First-principles data

ωB97M-V//ωB97X-D3(BJ) predicts that the reactant complex of the gas-phase reaction Al(CH3CH(CH3)O)(CH3)2 + cyclo[NHSiH2NHSiH2] → Al(cyclo[NSiH2NHSiH2])(CH3CH(CH3)O)(CH3) + CH4 (singlet; second reactant: a molecular model of a silazane ring of two Si; surface modeled: silicon nitride) (remark: not checked against measurements; a structure keeps a stray imaginary mode) has a relative enthalpy at 298 K (vs. separated reactants) of -93.7 kJ mol⁻¹.

r2SCAN-D4/SMD//B3LYP-D4 predicts that the Si–Sn oxidation reaction between HO2⁻ and the Si(OH)3–SnH3 molecular cluster model of SiGeSn in aqueous solution (3 additional explicit water molecules, 1 M etchant, stepwise oxidation) (remark: this method missed its lab check) has an activation free energy at 25 °C (largest rise from the reactants or any earlier minimum) of 38.6 kJ mol⁻¹ and a log10 of the reaction rate per bond in 1/s from the Eyring equation at 25 °C with 1 M etchant of 6.0.

ωB97M-V//ωB97X-D3(BJ) gives the gas-phase dissociative electron attachment e⁻ + YCl2(SMe) → YCl2 + SMe⁻ (remark: not checked against measurements) a reaction threshold energy from thermochemistry at 0 K of 1.97 eV.

RPBE//rev-vdW-DF2 predicts that the reaction Cu(P(CH3)3)(acac)* → Cu(P(CH3)3)* + acac* on Cu(111) (acac: acetylacetonate) (remark: the reactant is unbound in this method, so this means little) has a reaction barrier measured from the adsorbed reactant of 0.37 eV.

harmonic transition-state theory on rev-vdW-DF2 predicts that the reaction TaNBr* → TaN* + Br* on N-terminated ε-TaN(10-11) (remark: this method missed its lab check on barriers) has a log10 k_fwd (s⁻¹) at 200 °C of 8.3, a log10 k_fwd (s⁻¹) at 300 °C of 9.0, a log10 k_fwd (s⁻¹) at 400 °C of 9.5 and a log10 of the reverse rate constant in s⁻¹ at 300 °C, per site at unit coverages of 9.6.

B2GP-PLYP-D3(BJ)//ωB97X-D3(BJ) gives the gas-phase dissociative electron attachment e⁻ + iPrOH → CH3CHOH + CH3⁻ (parent molecule: isopropanol) (remark: not checked against measurements) a reaction threshold energy from thermochemistry at 0 K of 3.60 eV.

r2SCAN+rVV10 gives the band of the bend of GeH bonded to three Ge (the higher in wavenumber of 2 such; one mode per cell) at the reacting site after the step GeH3* → GeH* + H2(g) (at two bonded surface atoms (Ge-GeH3 and Ge-H)) on otherwise H-covered Ge(110) (1.4 nm² cell) (remark: not checked against measurements; this method's intensities are noisy on Si and Ge, and weak ones by twofold or more; the product may have lower forms) a per-cell infrared absorption intensity for light polarized normal to the surface of 0.0 km/mol.

PBEsol ΔSCF on r2SCAN+rVV10 geometries predicts that a Si atom (bonded to 2 Cl, and to 2 Ni of the surface) of intact adsorbed SiH2Cl2 on bare NiAl(110) (coverage 1.08 per nm²) (remark: its lab check passed, but had no case like this; partly dissociated, with a bond stretched by over 18%) has a Si 2p3/2 core-level binding energy relative to E_F (calibrated against one experimental peak) of 101.41 eV.

r2SCAN+rVV10 predicts that a periodic (001) heterostructure of rutile-structured TiO2 and GeO2 (3 and 3 cation planes in turn, stress-free, space group Amm2) (remark: not checked against measurements) has an oxygen character of the valence-band-edge states of 0.99, a Ti weight at the conduction band minimum (CBM) of 0.86, a Ge weight at the conduction band minimum (CBM) of 0.07 and an O weight at the conduction band minimum (CBM) of 0.06.

scalar-relativistic ωB97M-V gives the fluorine–tin neutral-atom pair in isolation (lowest electronic state found, relative to the separated-atom limit) (remark: not checked against measurements) a pair potential V(r) at r = 1.1 Å of 43.37 eV, a pair potential V(r) at r = 1.2 Å of 23.92 eV, a pair potential V(r) at r = 1.3 Å of 11.81 eV, a pair potential V(r) at r = 1.4 Å of 4.418 eV, a pair potential V(r) at r = 1.5 Å of -0.006 eV and a pair potential V(r) at r = 1.6 Å of -2.578 eV.

ωB97X-D3(BJ) gives the insertion Al(CH3)3(g) + SiCl2(g) → Al(SiCl2CH3)(CH3)2(g) a reacting Al-C bond length in reactant 1 of 1.96 Å, a first-reactant Mayer bond order for the Al–C bond that undergoes reaction of 1.05 and an atomic charge of Al in the first reactant from Hirshfeld population analysis of 0.59 e.

HSE06 on r2SCAN geometries (VASP) gives Ca on In's site at the intrinsic stacking fault on (111) in InAs (F-43m) (charge -1) (remark: not checked against measurements; uncertain by about 0.005 eV from the potential step across the fault) a dopant segregation energy at the site closest to the fault plane, taken from the side of the polar fault with the lower dopant energy, negative values meaning segregation is favored of -0.066 eV.